With r2SCAN, we obtain for MgIn2Sn (P4/mmm) a real part of the dielectric function at 633 nm of -35 and an imaginary relative permittivity (2nk) at 633 nm of 23.
With r2SCAN, we obtain for YCoNiGe2 (I-4m2) a real part of the dielectric function at 633 nm of -0.98 and an imaginary relative permittivity (2nk) at 633 nm of 12.
Calculations on ordered Ba0.5Ca0.5MgIn2 (R-3m) with r2SCAN yield a real part of the dielectric function at 633 nm of -8.8 and an imaginary relative permittivity (2nk) at 633 nm of 27.
With r2SCAN, we obtain for SrScPd2Al4 (Amm2) a real part of the dielectric function at 633 nm of -1.4 and an imaginary relative permittivity (2nk) at 633 nm of 18.
With r2SCAN+rVV10, we obtain for In4Bi3 (R-3) a real part of the dielectric function at 633 nm of -20 and an imaginary relative permittivity (2nk) at 633 nm of 32.
With r2SCAN, we obtain for Y4TiCo5 (P4/mmm) a real part of the dielectric function at 633 nm of 7.1 and an imaginary relative permittivity (2nk) at 633 nm of 21.
With r2SCAN, we obtain for YScPd4Al2 (P-6m2) a real part of the dielectric function at 633 nm of -3.9 and an imaginary relative permittivity (2nk) at 633 nm of 8.2.
With r2SCAN, we obtain for La3PtIn11 (P4/mmm) a real part of the dielectric function at 633 nm of -16 and an imaginary relative permittivity (2nk) at 633 nm of 27.
Calculations on Mg2Ag2Au (C2/m) with r2SCAN yield a real part of the dielectric function at 633 nm of -13 and an imaginary relative permittivity (2nk) at 633 nm of 11.
Calculations on Ca2AgGa2 (P4/mbm) with r2SCAN yield a real part of the dielectric function at 633 nm of -13 and an imaginary relative permittivity (2nk) at 633 nm of 12.
Calculations on Fe2RuGe (Pmmm) with r2SCAN yield a real part of the dielectric function at 633 nm of 3.6 and an imaginary relative permittivity (2nk) at 633 nm of 27.
With r2SCAN, we obtain for HfTiPd (I4mm) a real part of the dielectric function at 633 nm of -7.1 and an imaginary relative permittivity (2nk) at 633 nm of 24.
With r2SCAN, we obtain for BaYPt2Ga2 (P-3m1) a real part of the dielectric function at 633 nm of -6.7 and an imaginary relative permittivity (2nk) at 633 nm of 12.
With r2SCAN, we obtain for Ca3ScPt4 (P4/mmm) a real part of the dielectric function at 633 nm of -14 and an imaginary relative permittivity (2nk) at 633 nm of 12.
With r2SCAN, we obtain for ScFe6Ge6 (P6/mmm) a real part of the dielectric function at 633 nm of 5.5 and an imaginary relative permittivity (2nk) at 633 nm of 24.
With r2SCAN, we obtain for Ca3MgPt3 (Cmcm) a real part of the dielectric function at 633 nm of -3.3 and an imaginary relative permittivity (2nk) at 633 nm of 11.
With r2SCAN, we obtain for SrAu12Al6 (R-3m) a real part of the dielectric function at 633 nm of -22 and an imaginary relative permittivity (2nk) at 633 nm of 15.
Calculations on ordered Sr0.75Ca0.25Mg2 (R3m) with r2SCAN yield a real part of the dielectric function at 633 nm of -13 and an imaginary relative permittivity (2nk) at 633 nm of 5.7.
Calculations on Ti2Cr3Si (R-3m) with r2SCAN yield a real part of the dielectric function at 633 nm of -2.5 and an imaginary relative permittivity (2nk) at 633 nm of 29.
With r2SCAN, we obtain for Zr3Cu4Si4 (Immm) a real part of the dielectric function at 633 nm of 4.4 and an imaginary relative permittivity (2nk) at 633 nm of 20.
With r2SCAN, we obtain for ScZrPd2Zn2 (P-3m1) a real part of the dielectric function at 633 nm of -3.6 and an imaginary relative permittivity (2nk) at 633 nm of 16.
Calculations on SrAgAs (I41md) with r2SCAN+rVV10 yield a real part of the dielectric function at 633 nm of 18 and an imaginary relative permittivity (2nk) at 633 nm of 12.
Calculations on La2MgAl3 (P63/mmc) with r2SCAN yield a real part of the dielectric function at 633 nm of -1.2 and an imaginary relative permittivity (2nk) at 633 nm of 29.
Calculations on Ca2LaCu2Zn2Si4 (Immm) with r2SCAN yield a real part of the dielectric function at 633 nm of 6.4 and an imaginary relative permittivity (2nk) at 633 nm of 12.